Calculated properties

Bi1 Nb1 O6 Pb2 (space group Pmm2), under an applied pressure of 4 GPa | mBJ (remark: doubtful) | hole mass (harmonic mean over directions): 1.437 m_e